Computed values

Calculations on the band of the scissor of CH2 bonded to C and N (mixed with the antisymmetric deformation of CH3 bonded to C; 2 modes per cell) at the reacting site after the step O-H* + O-Hf(NEtMe)3* → (O)2Hf(NEtMe)2* + HNEtMe (earlier: Hf(NEtMe)4 binds at O-H and loses NEtMe as HNEtMe) on amorphous SiO2 with 4.1 OH per nm² (1.5 nm² cell) with DFT-PBEsol (remark: not checked against measurements; one small patch, and a learned potential made the glass; the product may have lower forms; rough, from few k-points) yield an infrared intensity (per cell, summed over both in-plane directions) of 1.3 km/mol.
With DFT-r2SCAN, we obtain for an O atom (bonded to 1 In and 2 Zn; to 2 In and 2 Zn without the defect; 2.89 Å from the defect) at interstitial H (charge -1; as a hydroxyl; nearest metals Ga at 2.5 Å, In at 2.6 Å, Zn at 2.8 Å, In at 3.0 Å and In at 3.1 Å) in low-density amorphous structure of InGaZnO$_{4}$ at 5.24 grams per cubic centimetre (remark: not checked against measurements; a learned potential made the glass; metals trap two of the electrons, and in HSE06 such forms are almost never as stable as charge +1; without the cell's charged background, about 0.2 eV higher per unit of positive charge; with the core hole its sign may differ) an initial-state O 1s binding-energy shift (relative to its element's mean in the defect-free film) of -0.73 eV and an initial-state O 1s binding-energy shift (relative to the same atom without the defect) of -0.41 eV.